{"formula": "AgFeBr₂I₂", "sg": "C2, #5", "xc": "MACE-MPA-0 (machine-learned potential)", "remark": "doubtful: it relaxed to a cell whose proportions differ from the given one's by over 8%", "Debye temperature from elastic constants [K]": 94.01}
{"formula": "cubic K₂SiF₆", "xc": "DFT (PBEsol)", "static dielectric constant κ": 5.7}